At the HSE06 level, substitutional Ti on the B site in zinc-blende boron arsenide shows a r_min(Ti–B), charge state q = 0 of 2.21 Å, an off-center distance of the Ti dopant, charge state 0 of 1.89 Å, a r_min(Ti–B), charge state q = -1 of 2.17 Å and an off-center distance of the Ti dopant, charge state -1 of 1.98 Å.